We ran r2SCAN on TaP in P-6m2 and found that its formation enthalpy is -1.02 eV atom⁻¹.
When Cd₃Mn₂O₅ in C2/m (start: HSE06) is calculated with spin-polarised G0W0 from HSE06, the HSE06+G0W0 offset of the lowest empty d level above the conduction band minimum is 4.65 eV.
We ran PBE on orthorhombic zinc silicon nitride and found that its bulk modulus K is 193 GPa.
We ran r2SCAN on ZnBe₂N₂ in P3̄m1 and found that its net magnetic moment μ is 0.00 μ_B/atom.